Computed values

gas-phase dissociation CoCp(NMe3)⁻ (in loosely held pieces) → Co(NMe3)⁻ (as loosely held pieces) + Cp | ωB97M-V//ωB97X-D3(BJ) (remark: not checked against measurements; the ion is at best metastable; a dipole-bound anion wouldn't show in this basis) | D(0 K): 2.70 eV
the gas-phase dissociation Ti(OMe)4(NHMe2)⁻ → Ti(OMe)4⁻ + HNMe2 | ωB97M-V//ωB97X-D3(BJ) (remark: not checked against measurements) | D(0 K): 0.62 eV
gas-phase dissociation SeMePh⁻ (in loosely held pieces) → SePh⁻ + CH3 | ωB97M-V//ωB97X-D3(BJ) (remark: not checked against measurements; the ion is at best metastable) | D(0 K): 0.09 eV
gas-phase dissociation IrCp(NCMe)⁺ (rearranged) → IrCp + MeCN⁺, NCMe: acetonitrile | ωB97M-V//ωB97X-D3(BJ) (remark: not checked against measurements) | D(0 K): 8.00 eV
gas-phase dissociation SMe⁺ (rearranged) → H2CS + H⁺, parent molecule: methanethiyl radical | ωB97M-V//ωB97X-D3(BJ) (remark: not checked against measurements) | D(0 K): 7.82 eV
gas-phase dissociation Ge(NH2)(dmamp)⁺ → Ge(NH2) + dmamp⁺ (rearranged), dmamp: 1-dimethylamino-2-methyl-2-propoxo | ωB97M-V//ωB97X-D3(BJ) (remark: not checked against measurements) | D(0 K): 1.68 eV
the gas-phase dissociation InMe2(iPr-amd)⁻ (rearranged) → InMe2⁻ + iPr-amd, iPr-amd: N,N'-diisopropylacetamidinato | ωB97M-V//ωB97X-D3(BJ) (remark: not checked against measurements; the ion is at best metastable) | D(0 K): 2.38 eV
gas-phase dissociation VH(OEt)3⁻ → VH(OEt)2⁻ + OEt | ωB97M-V//ωB97X-D3(BJ) (remark: not checked against measurements; a structure keeps a stray imaginary mode) | D(0 K): 4.03 eV
the gas-phase dissociation MgCp2(OH2)⁻ (rearranged) → MgCp2⁻ + H2O | ωB97M-V//ωB97X-D3(BJ) (remark: not checked against measurements; more diffuse functions might bind the anion more) | D(0 K): 0.68 eV
gas-phase dissociation SbCl2(NEtMe)⁻ → SbCl(NEtMe) + Cl⁻ | ωB97M-V//ωB97X-D3(BJ) (remark: not checked against measurements) | D(0 K): 1.39 eV
the gas-phase dissociation MgCp2(NH3)⁺ → MgCp2⁺ + NH3 | ωB97M-V//ωB97X-D3(BJ) (remark: not checked against measurements) | D(0 K): 1.21 eV
the gas-phase dissociation WOCl4(NCMe)⁻ (in loosely held pieces) → WCl4(NCMe)⁻ (rearranged) + O, NCMe: acetonitrile | ωB97M-V//ωB97X-D3(BJ) (remark: not checked against measurements; the ion may have a lower form) | D(0 K): 6.93 eV